First-principles data

- CaZn(CN)4 (#125): r2SCAN net spin moment 0.00 μB/atom
- NaFe5O8 (#160): r2SCAN+U net spin moment 0.71 μB/atom
- LuIr5 (F-43m): PBE net spin moment 0.00 μB/atom
- ZnPo (#216): HSEsol net spin moment 0.00 μB/atom
- (H3O)2Ca(SO4)2 (#5): r2SCAN+rVV10 net spin moment 0.00 μB/atom
- ilmenite CoTiO3: r2SCAN+U net spin moment 0.00 μB/atom
- La4Yb3Rh4Te5 (#166): PBE net spin moment 0.00 μB/atom
- NaLiSiF6 (#216): PBE net spin moment 0.00 μB/atom
- Fe5Be2P (#69): r2SCAN net spin moment 1.47 μB/atom
- Na2Be5P4 (#115): r2SCAN net spin moment 0.00 μB/atom
- sulvanite-type Cu3VSe4: r2SCAN+rVV10 net spin moment 0.00 μB/atom
- Mg2ZnN2 (P42/nmc): HSE06 net spin moment 0.00 μB/atom
- Cs4K3PdP2 (#63): r2SCAN net spin moment 0.00 μB/atom
- SnP2S6 (#149): HSE06+D3 net spin moment 0.00 μB/atom
- MnOF (#33): r2SCAN+U net spin moment 1.33 μB/atom
- Ba3Mn2MoO9 (#160): r2SCAN+U net spin moment 0.00 μB/atom